{"formula": "Ca2In3Sn", "sg": "Pmm2", "xc": "DFT (r2SCAN)", "real permittivity ε′ at 633 nm": -13, "imaginary relative permittivity (2nk) at 633 nm": 16}